TiHfTaSe6 (Cm); optB88-vdW; calculated band gap 0.00 eV